Relaxed structures from a DFT study of the aqueous oxidation of the Ge-H bond of GeH(SiH3)2-H (a cluster model of SiGe) by peracetic acid with HF; 3 further explicit waters, its parts already together, one-step oxidation

They can include metastable forms and fragments. Learned potentials proposed many of the starting structures.

The reactants' complex (2 C, 1 F, 1 Ge, 19 H, 6 O and 2 Si atoms, singlet), relaxed in B3LYP-D4 in a continuum of water:
31
pbc="F F F"
Si -1.515 -0.064 -4.201
Ge -1.703 -0.767 -1.924
Si -0.155 -2.522 -1.438
H -1.477 0.442 -0.998
O -0.272 1.663 1.409
O 0.464 1.976 0.229
C 1.29 0.986 -0.184
C 1.887 1.326 -1.513
O 1.486 -0.035 0.442
F 1.191 -0.246 4.594
O 1.358 2.171 3.367
O -2.028 -0.513 1.993
O 0.462 -1.372 2.623
H -1.791 -1.201 -5.117
H -0.139 0.43 -4.469
H -2.475 1.03 -4.508
H -3.139 -1.28 -1.664
H 1.217 -2.141 -1.857
H -0.146 -2.861 0.007
H -0.55 -3.736 -2.201
H 1.336 1.359 3.923
H 1.33 0.759 -2.276
H 2.934 0.996 -1.531
H 1.81 2.397 -1.738
H 0.857 -0.758 3.736
H 1.056 2.89 3.943
H 0.367 1.897 2.168
H -1.589 0.259 1.584
H -2.434 -0.99 1.252
H -0.507 -1.203 2.485
H 0.876 -0.893 1.868

The products' complex (2 C, 1 F, 1 Ge, 19 H, 6 O and 2 Si atoms, singlet), relaxed in B3LYP-D4 in a continuum of water:
31
pbc="F F F"
Si 0.98 -2.844 -2.063
Ge -0.956 -1.47 -1.741
Si -2.678 -2.351 -0.323
H 0.37 -0.351 0.552
O -0.268 0.006 -0.844
O 0.787 1.344 2.202
C 0.959 0.134 2.362
C 1.424 -0.467 3.656
O 0.747 -0.752 1.412
F -0.72 4.142 -0.361
O -2.193 1.858 -0.492
O 1.323 3.044 0.148
O 1.847 1.342 -1.865
H 2.012 -2.093 -2.822
H 1.529 -3.24 -0.742
H 0.594 -4.061 -2.821
H -1.516 -0.913 -3.068
H -3.349 -3.495 -0.992
H -2.075 -2.813 0.952
H -3.678 -1.292 -0.035
H -0.968 0.701 -0.699
H 2.343 -1.047 3.48
H 0.66 -1.168 4.026
H 1.609 0.315 4.402
H 1.582 2.489 -0.64
H -2.635 1.729 0.361
H -1.748 2.731 -0.422
H 1.118 2.389 0.862
H 0.203 3.664 -0.138
H 1.063 0.794 -1.599
H 1.637 1.676 -2.75
